When FeCrO3 (space group R3c, rhombohedral) is calculated with r²SCAN, the theoretical density is 5.29 g cm⁻³, the energy above the convex hull of competing phases is 11 meV atom⁻¹ and the atomisation energy per atom is 5.39 eV atom⁻¹. Measurements on FeCrO3 (R-3c) find a density of 5 g/cm³.
We ran r²SCAN+rVV10 on Rb2HgTeO4 (space group P4/mmm, tetragonal) and found that its calculated band gap is 1.44 eV.
We ran r²SCAN+rVV10 on IrTeBr (space group C2/m, monoclinic) and found that its ΔEf is -0.30 eV atom⁻¹.
When BiSb3O4Br4 (space group Amm2, orthorhombic) is calculated with HSE, the calculated band gap is 2.45 eV.
We ran r²SCAN on BaHf(BO3)2 (space group R-3m, rhombohedral) and found that its ΔEf is -3.20 eV atom⁻¹.
We ran r²SCAN on Li3MnH6 (space group R3, rhombohedral) and found that its mean atomic volume is 7.9 Å^3/atom.
When NaBeN (space group Pnma) is calculated with r²SCAN+rVV10, the ΔEf is -0.76 eV atom⁻¹.
We ran GGA-PBE on Pb2PaO4Cl (space group P4/mmm, tetragonal) and found that its ΔEf is -2.28 eV atom⁻¹.